DFT results

When tetragonal CaSn2ZnS4 (P4mm) (at 2 GPa) is calculated with optB88-vdW, the electronic DOS in a window of about ±0.2 eV centered on the Fermi energy is 0.183 states/eV per atom.
We ran WC on tetragonal SiSeH2 (P4/mmm) (at the lattice parameters of SiTeH2) and found that its electronic DOS in a window of about ±0.2 eV centered on the Fermi energy is 0.444 states/eV per atom.
We ran PBEsol on cubic LiZnAuSn (F-43m) and found that its electronic DOS in a window of about ±0.2 eV centered on the Fermi energy is 0.237 states/eV per atom and its mean magnitude of the group velocity on the Fermi surface is 10.63 10⁵ m/s.
We ran LDA (VWN) on orthorhombic VGeSi (Fdd2) ([100] axis strained by +1.5%, remaining dimensions unchanged) and found that its electronic DOS in a window of about ±0.2 eV centered on the Fermi energy is 0.644 states/eV per atom.
When hexagonal LuAuGe (P6_3mc) (+1.5% strain applied along the [11-20] axis) is calculated with AM05 (remark: doubtful), the electronic DOS in a window of about ±0.2 eV centered on the Fermi energy is 0.144 states/eV per atom.
We ran PBE+D3(BJ)+SOC on hexagonal LiPb (P-6m2) and found that its electronic DOS in a window of about ±0.2 eV centered on the Fermi energy is 0.335 states/eV per atom.
When orthorhombic YNiGe3 (Cmmm) is calculated with PBEsol (remark: doubtful), the electronic DOS in a window of about ±0.2 eV centered on the Fermi energy is 0.297 states/eV per atom.
When C49 TiSi2 (Cmcm) (-1% uniaxial strain along [010]) is calculated with PBE, the electronic DOS in a window of about ±0.2 eV centered on the Fermi energy is 0.273 states/eV per atom, the energy relative to the unstrained structure is 0.957 meV atom⁻¹ and the axial stress under uniaxial loading (tensile positive) is -1.753 GPa.
When tetragonal Ba2MnCoO6 (P4/mmm) is calculated with PBE+U, the electronic DOS in a window of about ±0.2 eV centered on the Fermi energy is 0.621 states/eV per atom, the electron spin polarization in an energy window around EF is -44.38 % and the maximum local spin moment is 3.139 Bohr magnetons.
When rhombohedral AlBAsSb (R3m) (biaxially strained by +1.5% in the (0001) plane) is calculated with PBE, the electronic DOS in a window of about ±0.2 eV centered on the Fermi energy is 0.158 states/eV per atom, the mean magnitude of the group velocity on the Fermi surface is 3.684 10⁵ m/s, the energy relative to the unstrained structure is 2.713 meV atom⁻¹ and the half-trace of the in-plane stress tensor (compression negative) is 1.374 GPa.
When W3Ni2Al4 (C222) is calculated with PBEsol, the electronic DOS in a window of about ±0.2 eV centered on the Fermi energy is 0.740 states/eV per atom.
When Co2NiSi6 (P-3m1) (+3.6% shear strain between [1-100] and [11-20]) is calculated with PBE, the electronic DOS in a window of about ±0.2 eV centered on the Fermi energy is 0.238 states/eV per atom, the energy relative to the unstrained structure is 3.962 meV atom⁻¹ and the tangential stress is 2.811 GPa.